Simulation summary

compound  space group  theory  density of states within about 0.2 eV of the Fermi level [states/eV per atom]
AgPd3Zr2  P4mm  rev-vdW-DF2  0.372